Formula; Case; Method; Remark; QCC C_Q for In-115 [MHz]
amorphous oxide with a metal composition of In:Ga:Zn = 1:2:1; "In atom (bonded to 5 O and 1 H; to 5 O without the defect; 1.95 Å from the defect) at an O vacancy holding two H (charge +2; as one H on metal and a hydroxyl; the missing O was bonded to 1 In, 2 Ga and 1 Zn; nearest metals Zn at 1.8 Å, In at 2.0 Å, Ga at 2.4 Å, Ga at 2.8 Å and Ga at 3.2 Å)"; LAK on r²SCAN geometries; "such values missed their lab check, which had only other elements; a learned potential made the glass; includes a lasting rearrangement of the glass; the sign means little, as η is near 1"; 101
amorphous oxide with a metal composition of In:Ga:Zn = 3:1:2; "In atom (bonded to 5 O; 3.45 Å from the defect) at interstitial H (charge -1; as H on metal; nearest metals In at 1.7 Å, Ga at 2.9 Å, In at 3.0 Å, In at 3.4 Å and In at 3.4 Å)"; HSE06 on r²SCAN geometries; "such values missed their lab check, which had only other elements; a learned potential made the glass; usually not the lowest form at this charge"; -147